DFT results

Compound  Symmetry  Method  Remark  Calculated lowest unoccupied minus highest occupied band energy on the Brillouin-zone sampling grid (can exceed the band gap, 0 if smaller than 0.1 eV) [eV]
WMn6Sr4O16  I-4m2, No. 119  PBE+U  -  0.00
V2CrNaO6  Cmm2, No. 35  PBE+U  -  1.04
MgAg5VO6  P-31c  DFT-r2SCAN  -  0.17
Nb2NiPb3O9  Cm, No. 8  PBE+U  -  2.32
orthorhombic CaVO3  Pnma  DFT-r2SCAN  -  0.00
CrCoCuO4  Cmcm, No. 63  PBE+U  -  0.00
Ir3GdB3Si  P63/m, No. 176  PBE+U  -  0.00
Pb6GdNa3K  P63/mmc, No. 194  PBE+U  -  0.00
PtBi2Ni3O8  P-1, No. 2  DFT-r2SCAN  -  0.52
MnKCs2F6  I4/mmm, No. 139  DFT-r2SCAN  -  0.97
AlNiTlF6  P-31c, No. 163  DFT-r2SCAN  -  2.87
AgSbCrO4  Imma, No. 74  PBE+U  -  0.20
Al11AgV4  P4mm, No. 99  DFT-PBE  -  0.00
CoFeMg3O6  R-3c, No. 167  PBE+U  -  2.26
Al7Zn3Eu  R-3c, No. 167  PBE+U  -  0.00
Ba2SbVO6  I4/mmm, No. 139  DFT-r2SCAN  -  0.71
Fe3TbSi2  P6/mmm, No. 191  DFT-PBE  4f levels left out  0.00
GaNi2Er6  Immm, No. 71  DFT-PBE  4f levels left out  0.00
V2CuO4  P-1, No. 2  DFT-r2SCAN  -  0.00
Ca3Os2MnO9  Cmcm  PBE+U  -  0.31
Ni3LuSr2O7  Pmm2, No. 25  PBE+U  -  0.00
GaFe2B2  P63/mmc, No. 194  DFT-PBE  -  0.00
In4Pd2GdLu4  Pbam, No. 55  PBE+U  -  0.00
VGaBa2O6  Fm-3m, No. 225  PBE+U  -  1.66
GdFe6Ge5Si  Cmcm  PBE+U  -  0.00
Al3Eu2CaSi3  P63/mmc, No. 194  PBE+U  -  0.00
Al2VO4F  P32, No. 145  DFT-r2SCAN  -  1.31
Ni5La3SiO14  P3, No. 143  PBE+U  -  0.00
Ni2RbF5  Imma, No. 74  DFT-r2SCAN  -  0.54
VTl2I6O18  P-1, No. 2  PBE+U  -  1.72
CdCo5O8  F-43m, No. 216  DFT-r2SCAN  -  1.16
Hg4Mn8B  Fd-3m, No. 227  DFT-PBE  -  0.00